First-principles data

Q: What does PET-OMat-S (machine-learned potential) give for Fe₈Al₂Si in C2/m, #12?
A: The formation energy from the elements is -0.23 eV/atom.

Q: What does r2SCAN+SOC give for BaAuZn₂Si in I4mm, #107?
A: The density of states N(E) averaged over approximately EF ± 0.2 eV is 0.355 states/eV per atom.

Task: estimate the GGA-PBEsol result for As substituting for Si (site 4 of 11) in Si11C in P3m1 (2.27% As).
Answer: density of states N(E) averaged over approximately EF ± 0.4 eV 0.122 states/eV per atom

Task: estimate the HSE result for the CoCu₂Al₂ (110) surface in I4mm, #107 (t_film = 8.4 Å).
Answer: density of states N(E) averaged over approximately EF ± 0.2 eV 0.237 states/eV per atom, spin polarisation near the Fermi level 6.83 % and maximum site-projected spin moment 1.876 μB

Task: estimate the r²SCAN result for the CoPSe (010) surface in Pca2₁, #29 (t_film = 11.1 Å).
Answer: electron affinity χ 4.65 eV

Q: What does r²SCAN give for Cu₄Ga₃FeS₈ in C2, #5?
A: The mean atomic volume is 18.5 Å³ per atom.

Q: What does r²SCAN give for Sn₂SiSe₄ in Cm, #8?
A: The direction-averaged hole mass mh (harmonic mean) is 0.234 m₀.

Q: What does MEAM (force field) give for the MnFe₂ (001) surface in Fmmm, #69 (t_film = 11.9 Å)?
A: The E_surf is 2.31 J m-2.

Q: What does DFT-LDA give for Cl_Se in RbAg₃Se₂ in P-3m1, #164 (1-in-12 replacement)?
A: The total spin moment ms of the cell is 1 μB and the maximum site-projected spin moment is 0.161 μB.

Task: estimate the PET-OMat-S (machine-learned potential) result for the CuInS₂ (010) surface in Pna2₁, #33 (t_film = 3.9 Å).
Answer: E_surf 0.35 J m-2

Task: estimate the SevenNet-0 (machine-learned potential) result for Ag2PdSnF8 in P-1 (remark: doubtful: it relaxed to a cell whose proportions differ from the given one's by over 8%; without LO-TO splitting).
Answer: highest-frequency Γ mode without LO–TO splitting 532 cm-1

Q: What does r²SCAN give for the Mg₅Y (10-10) surface in R32, #155 (t_film = 8.0 Å)?
A: The density of states N(E) averaged over approximately EF ± 0.2 eV is 0.694 states/eV per atom.